DFT results

CrPt2In (space group P4/mmm) was studied in MS2 (remark: doubtful: it includes the strain energy of another functional's geometry), where its formation energy equals -0.36 eV per atom.
Ni9InSn2 (space group P-6m2) was studied in AM05, where its net magnetic moment equals 0.28 μB per atom.